Simulation summary

r²SCAN+rVV10 predicts that Pb5Bi3 (Cmmm) has a crystallographic density D$_{x}$ of 11.18 g/cm³, an energy relative to competing phases of 52 meV atom⁻¹, a crystal binding energy relative to isolated atoms of 2.84 eV atom⁻¹ and a total DOS at the Fermi energy of 0.52 per eV per atom.
r2SCAN predicts that MnCoSi3 (Pbcn) has a shear elastic modulus of 130 GPa and a Young's modulus E of 321 GPa.
r2SCAN predicts that the (001) face of Mg$_{3}$As$_{2}$I$_{12}$ (P2/m) has an ionisation energy of 6.36 eV.
Boltzmann equation in PET-MAD, on a structure that the potential relaxed and DFT didn't predicts that PbSnSe$_{4}$ (lead tin selenide) (P4$_{1}$22) (temperature: 300) has a MLIP-BTE fraction of phonon thermal conductivity arising from intermode tunneling at 300 K of 14.00 %, a relative contribution of four-phonon processes to the scattering of heat-carrying modes at 300 K, from the Boltzmann transport equation with a machine-learned potential of 6.0 %, a phonon mean free path at which the normalized cumulative κ$_{L}$ reaches 0.5 (BTE with an MLFF, T = 300 K) of 51.3 nm, a κ$_{ph}$(300 K) along a from Boltzmann transport with a machine-learned force field of 1.53 W/(m K), a MLIP-based phonon thermal conductivity in the b direction at 300 K from Boltzmann transport theory of 1.53 W/(m K) and a c-axis lattice thermal conductivity at 300 K from the Boltzmann transport equation with a machine-learned potential of 1.74 W/(m K).
r²SCAN with independent particles and HSE06's gap gives MgGa(CN$_{2}$)$_{2}$(OH) (P1) (gap: HSE06, wavelength: 589, thickness: 500) a variation of the optical absorption onset with polarisation of 0.48 eV, an absorption coefficient at 589 nm of 0.00 per μm, a maximum theoretical power conversion efficiency (PCE) of a solar absorber layer 500 nm thick of 0.0 %, an ε$_{∞}$ (IPA) of 3.59 and an Abbe number (ν$_{d}$) of 32.8.
r²SCAN+rVV10 gives Ti(TeO$_{3}$)$_{2}$ (P2$_{1}$/c) a net magnetic moment μ of 0.00 μB/atom.
r2SCAN gives Ti$_{4}$TaN$_{5}$ (titanium tantalum nitride) (I4/m) a formation energy of -1.78 eV atom⁻¹.
r2SCAN predicts that the (110) face of TiSnO$_{4}$ (titanium tin oxide) (Pc) has a surface energy per unit area of 1.46 J/m^2.
PBEsol predicts that the (10-2) surface of Ca5Sm2Rh (P21/m) has a surface energy per unit area of 0.56 J/m^2.
r2SCAN gives the (100) face of Mg$_{3}$N$_{2}$ (magnesium nitride) (Pbcn) a surface energy per unit area of 1.32 J/m^2.
r2SCAN predicts that ScRu$_{3}$C (scandium ruthenium carbide) (Pm$\bar{3}$m) has a crystallographic density D$_{x}$ of 8.96 g/cm³, an energy relative to competing phases of -8 meV atom⁻¹, a crystal binding energy relative to isolated atoms of 6.41 eV atom⁻¹ and a total DOS at the Fermi energy of 0.46 per eV per atom.
the Boltzmann equation for a metal (on r²SCAN's electron-phonon coupling, with PBEsol's spin-orbit correction) predicts that Na2ScIn3Te6 (P-3m1) has an electron λ$_{mfp}$ (300 K, r2SCAN, any SOC correction applied) of 11.1 nm, a ρ$_{ph}$(300 K) from r2SCAN with any SOC correction of 62.44 uOhm cm, an electrical resistivity of a square nanowire 8 nm wide at 300 K (r2SCAN, with any SOC correction) of 66.4 uOhm cm, an electron Drude lifetime τ$_{D}$ at T = 300 K from r2SCAN, with spin–orbit correction if any of 11.6 fs, a resistivity anisotropy ρ$_{max}$/ρ$_{min}$ of 67.07 and a ρ$_{el}$-ph (T = 300 K, lowest-resistivity direction) of 41.94 uOhm cm.
r2SCAN predicts that LiCuBe$_{6}$Al intermetallic (R3m) has a crystallographic density D$_{x}$ of 2.93 g/cm³, an energy relative to competing phases of 23 meV atom⁻¹, a crystal binding energy relative to isolated atoms of 3.61 eV atom⁻¹ and a total DOS at the Fermi energy of 0.21 per eV per atom.
strained cells' stresses (r²SCAN) predicts that Ca$_{2}$AuP (calcium gold phosphide) (P2$_{1}$/m) (temperature: 600, bands: hse06, carriers: electrons, doping: 19) has a P-wave modulus M as provided to AMSET of 101 GPa.
derived from AMSET without the carriers' screening of phonons (r²SCAN's bands fitted to HSE06's, with spin-orbit coupling), and from the phonons' Boltzmann equation (r²SCAN+rVV10) gives La$_{2}$YAlTe$_{6}$ (lanthanum yttrium aluminum telluride) (Cmc2$_{1}$) (temperature: 300) a figure of merit zT at 900 K and optimal hole doping, with κ$_{l}$ scaled from its 300 K value of 0.8.
HSE06 gives Ba$_{4}$CaSnNb$_{2}$O$_{12}$ (R$\bar{3}$m) a computed band gap E$_{g}$ of 4.98 eV.
r2SCAN gives the (100) face of MnNiAs (manganese nickel arsenide) (F$\bar{4}$3m) a work function φ of 4.10 eV.
r2SCAN gives the (10$\bar{1}$3) face of HfS (hafnium sulfide) (P6$_{3}$/mmc) a surface energy per unit area of 0.84 J/m^2.
r2SCAN gives the (211) surface of V3W (Fm-3m) a work function φ of 4.07 eV.
r²SCAN+U with independent particles and r²SCAN+U's gap, at long wavelengths predicts that Ta2V4O9 (P-3c1) has a long-wavelength birefringence in the independent-particle approximation of 0.234 and an index of refraction n(λ → ∞) at the independent-particle level of 2.81.
Boltzmann equation in r²SCAN predicts that CuZn$_{2}$GaS$_{4}$ (copper zinc gallium sulfide) (P222$_{1}$) has a lattice thermal conductivity anisotropy ratio κ$_{max}$/κ$_{min}$ at 300 K (BTE, r2SCAN) of 1.04, a lowest principal lattice thermal conductivity at 300 K from the phonon Boltzmann equation with r2SCAN force constants of 14.42 W/(m K), a mean fractional phonon linewidth at T = 300 K from r²SCAN Boltzmann transport calculations of 2.12 % and an average lattice thermal conductivity at 300 K (r2SCAN) of 14.7 W/(m K).
Boltzmann equation in r²SCAN predicts that Zn$_{2}$O(TeO$_{3}$) (P2$_{1}$3) (temperature: 300) has a κ$_{l}$,avg (300 K, phonon BTE, r2SCAN) of 1.44 W/(m K), a lowest principal lattice thermal conductivity at 300 K from the phonon Boltzmann equation with r2SCAN force constants of 1.44 W/(m K), a lattice thermal conductivity anisotropy ratio κ$_{max}$/κ$_{min}$ at 300 K (BTE, r2SCAN) of 1.00 and a mean phonon Γ/ω (r2SCAN, 300 K) of 5.2 %.
HSE06 predicts that K$_{2}$NiTe$_{2}$ (potassium nickel telluride) (Immm) has a computed band gap E$_{g}$ of 1.28 eV.
r²SCAN+D4 gives C$_{10}$H$_{8}$B$_{2}$F$_{2}$ (P$\bar{1}$) a V/N of 10.0 Å^3/atom.
r²SCAN+U gives Mn$_{5}$Ti$_{3}$Ge$_{2}$O$_{20}$ (P2/m) a crystallographic density D$_{x}$ of 5.08 g/cm³ and an energy relative to competing phases of 7 meV atom⁻¹.
r²SCAN+rVV10 predicts that Ba$_{2}$BiO (barium bismuth oxide) (Fd$\bar{3}$m) has a shear elastic modulus of 12 GPa and a Young's modulus E of 33 GPa.
r²SCAN+rVV10 with the gap of HSE06, with independent particles gives PbNb$_{2}$O$_{6}$ (lead niobium oxide) (Amm2) a film extinction coefficient at 248 nm of 0.89 and a refractive index n of the film at 248 nm of 3.46.
r2SCAN gives Sr$_{8}$MnGe (strontium manganese germanide) (R3m) a crystallographic density D$_{x}$ of 2.83 g/cm³, a crystal binding energy relative to isolated atoms of 2.30 eV atom⁻¹ and a total DOS at the Fermi energy of 0.44 per eV per atom.
r2SCAN predicts that Pd$_{2}$I$_{3}$Br (P$\bar{1}$) has a formation energy of -0.33 eV atom⁻¹.
r2SCAN gives MgZn$_{3}$Se$_{4}$ (magnesium zinc selenide) (I$\bar{4}$2m) a bulk modulus K of 61 GPa.
r²SCAN+U predicts that Ca$_{4}$FeV$_{3}$O$_{12}$ (calcium iron vanadium oxide) (P$\bar{1}$) has a crystallographic density D$_{x}$ of 4.30 g/cm³.
G₀W₀@r²SCAN predicts that Ag5Zn3Al3 (R3m) (start: r²SCAN) has a G0W0 electron lifetime at 2 eV of 16.1 fs, an electron IMFP at 2 eV (G0W0) of 15.5 nm, a hot-hole lifetime at 2 eV (G0W0) of 13.1 fs, a hole λ$_{inel}$ (2 eV, G₀W₀) of 12.8 nm and an electron IMFP at 5 eV (G0W0) of 3.9 nm.